NaSb3O4Br2 in Amm2 by r²SCAN => cell volume per atom 18.2 Å³/atom
Zn4Au2Y3 in C2/m by r²SCAN (remark: metallic, and in good metals electrons carry most of the heat) => bulk modulus divided by modulus of rigidity 2.37, speed of longitudinal sound waves 3.95 km s⁻¹, shear-wave speed cs 2.05 km s⁻¹, vm 2.30 km s⁻¹, θD 250 K, theoretical minimum κL 0.60 W m⁻¹ K⁻¹
AlGa5Ag6 in C2/m by r²SCAN => calculated band gap 0.00 eV
MnRbIO6 in P312 by r²SCAN shifted to the HSE06 gap => refractive index extrapolated to infinite wavelength 1.88, high-frequency dielectric constant 3.52, 589 nm refractive index 1.93, long-wavelength birefringence 0.158, birefringence value (Δn) at λ = 589 nm 0.183, Abbe number 24
LiCoUS3 in P21/m by r²SCAN shifted to the HSE06 gap => refractive index extrapolated to infinite wavelength 3.12, high-frequency dielectric constant 9.71, 589 nm refractive index 3.34, long-wavelength birefringence 0.723, birefringence value (Δn) at λ = 589 nm 1.047, direct absorption edge (α = 1 μm⁻¹) 1.12 eV
Tl4SeS2 in Cmcm by r²SCAN+rVV10 => interband imaginary permittivity ε″ at 3 eV 8.2, interband imaginary permittivity ε″ at 5 eV 9.5
MgYCa2Se4 in P2/m by r²SCAN => ΔEf -1.98 eV per atom
RuTl2Na3O6 in C2/m by HSE => calculated band gap 0.00 eV